We ran PBEsol on a (111)-oriented surface of bcc W (7.3 Å thick film) and found that its surface energy is 4.06 J/m2. In the lab, W (bcc, Im-3m) shows a mean surface energy of 2.8 J/m².

We ran LDA on a (010)-oriented surface of PdSn in Pnma, orthorhombic (4.0 Å thick film) (remark: doubtful: it includes the strain energy of another functional's geometry) and found that its surface energy is 1.31 J/m2.

We ran PBEsol on the (100) surface of Zr2Co2In in P4/mbm (10.6 Å film) and found that its surface energy is 1.94 J/m2.

We ran PET-OMat-S (machine-learned potential) on the (001) surface of CsAgCl2 in Cmcm (11.6 Å film) and found that its surface energy is 0.10 J/m2.

When a (100)-oriented surface of CsLiO4Te in I-4, tetragonal (15.1 Å thick film) is calculated with SevenNet-0+D3(BJ) (machine-learned potential), the surface energy is 0.38 J/m2.

We ran LDA on a (010)-oriented surface of orthorhombic Cd2O4Sn (5.0 Å thick film) (remark: doubtful: it includes the strain energy of another functional's geometry) and found that its surface energy is 1.15 J/m2.

When a (110)-oriented surface of NbSi4Ti in F222, orthorhombic (4.1 Å thick film) is calculated with PBE, the surface energy is 1.94 J/m2.

When a (11-20)-oriented surface of Br2CsK in R-3m, rhombohedral (9.9 Å thick film) is calculated with PBE+D3(BJ) (remark: doubtful: it includes the strain energy of another functional's geometry), the surface energy is 0.27 J/m2.

We ran MACE-MPA-0 (machine-learned potential) on the (001) surface of W2MoSi6 in Fmmm (20.4 Å film) and found that its surface energy is 1.95 J/m2.

We ran WC on a (101)-oriented surface of As2BaCo2 in I4/mmm, tetragonal (3.7 Å thick film) (remark: doubtful: it includes the strain energy of another functional's geometry) and found that its surface energy is 1.22 J/m2.

We ran PBE on the (110) surface of CoNiSi2 in P4/mmm (11.8 Å film) (remark: doubtful: it includes the strain energy of another functional's geometry) and found that its surface energy is 0.68 J/m2.

When a (010)-oriented surface of AsGaIn2N2 in Imm2, orthorhombic (7.5 Å thick film) is calculated with r2SCAN (remark: doubtful: it includes the strain energy of another functional's geometry), the surface energy is 0.94 J/m2.

When a (100)-oriented surface of O5TiW in Pmn2_1, orthorhombic (3.8 Å thick film) is calculated with r2SCAN (remark: doubtful: it includes the strain energy of another functional's geometry), the surface energy is 0.56 J/m2.

When the (11-20) surface of NiFe in P-6m2 (5.0 Å film) is calculated with EAM (force field), the surface energy is 1.82 J/m2.

When a (001)-oriented surface of Rh in Fm-3m, cubic (7.7 Å thick film) is calculated with MACE-MPA-0 (machine-learned potential), the surface energy is 2.33 J/m2.

We ran r2SCAN on a (110)-oriented surface of B1 FLi (12.9 Å thick film) and found that its surface energy is 0.93 J/m2. In experiments on FLi (Fm-3m), the surface energy is 0.34 J/m² (single crystal, solid-vapour).

We ran r²SCAN+D4 on a (100)-oriented surface of Ag3Sb in Pmmn, orthorhombic (9.8 Å thick film) (remark: doubtful: it includes the strain energy of another functional's geometry) and found that its surface energy is 0.76 J/m2.

When a (010)-oriented surface of MoW in Cmmm, orthorhombic (6.7 Å thick film) is calculated with WC (remark: doubtful: it includes the strain energy of another functional's geometry), the surface energy is 3.46 J/m2.

We ran PBE on the (010) surface of Si2GeN4 in P21/m (4.4 Å film) (remark: doubtful: it includes the strain energy of another functional's geometry) and found that its surface energy is 2.54 J/m2.

We ran MACE-MPA-0 (machine-learned potential) on a (010)-oriented surface of CdHgTe3Zn in Cm, monoclinic (6.9 Å thick film) and found that its surface energy is 0.15 J/m2.

When the (11-20) surface of HfZrN2 in P-6m2 (9.4 Å film) is calculated with PBE (remark: doubtful: it includes the strain energy of another functional's geometry), the surface energy is 2.50 J/m2.

We ran MACE-MPA-0+D3(BJ) (machine-learned potential) on a (110)-oriented surface of half-Heusler NiSnTi (8.3 Å thick film) and found that its surface energy is 2.14 J/m2.

When the (11-20) surface of SnGeSTe in R3m (8.3 Å film) is calculated with LDA (remark: doubtful: it includes the strain energy of another functional's geometry), the surface energy is 0.37 J/m2.

We ran PET-MAD-S 1.6 (machine-learned potential) on a (110)-oriented surface of rock salt BaTe in Fm-3m, cubic (22.6 Å thick film) and found that its surface energy is 0.58 J/m2.

When a (001)-oriented surface of HfO4Ti in C2/m, monoclinic (13.0 Å thick film) is calculated with optB88-vdW (remark: doubtful: it includes the strain energy of another functional's geometry), the surface energy is 1.44 J/m2.

When a (11-20)-oriented surface of CCrMoN in P-6m2, hexagonal (4.2 Å thick film) is calculated with PET-OMat-S (machine-learned potential), the surface energy is 2.61 J/m2.

When a (110)-oriented surface of zinc blende GaP in F-43m, cubic (15.6 Å thick film) is calculated with r2SCAN (remark: doubtful: it includes the strain energy of another functional's geometry), the surface energy is 0.90 J/m2. Experiment gives the (110) surface of GaP (F-43m) a surface energy of 1.9 J/m² (zinc-blende, (110) face).

We ran PBEsol on a (001)-oriented surface of MoNb2Si6 in C222, orthorhombic (13.1 Å thick film) and found that its surface energy is 2.38 J/m2.

We ran MEAM (force field) on a (100)-oriented surface of CrFe4 in C2/m, monoclinic (5.7 Å thick film) and found that its surface energy is 2.44 J/m2.

When the (001) surface of HfGeO4 in I41/a (10.6 Å film) is calculated with PBE, the surface energy is 0.93 J/m2.

We ran PBE on the (11-20) surface of MgCdS2 in P3m1 (8.2 Å film) and found that its surface energy is 0.41 J/m2.

We ran LDA on a (0001)-oriented surface of hcp Li (7.6 Å thick film) (remark: doubtful: it includes the strain energy of another functional's geometry) and found that its surface energy is 0.55 J/m2.